Compound; Space group; Method; Remark; net magnetic moment μ [μB/atom]
Nb5In2Si; I4/mcm; r2SCAN meta-GGA; -; 0.00
Cu4Be3Zn; P4/mmm; r2SCAN meta-GGA; -; 0.00
CaV2O4; P21/c; r²SCAN+U; -; 0.00
Ca2Y; P-3m1; r2SCAN meta-GGA; the magnetic order is undecided; 0.00
BaLaAlSiO6; F-43m; r2SCAN meta-GGA; -; 0.00
Ca2Ge7O16; P-4b2; HSE06 hybrid DFT; -; 0.00
ZnGa2GeP4; I-4; r2SCAN meta-GGA; -; 0.00
epsilon-titanium monoxide; -; GGA-PBEsol; -; 0.00
Li2MgTiO4; Pc; r2SCAN meta-GGA; -; 0.00
Ti3NbW2C6; C2/m; GGA-PBEsol; -; 0.00
ScZr2; Immm; r2SCAN meta-GGA; -; 0.00
NaLiHgGeSe4; I-4; r²SCAN+rVV10; -; 0.00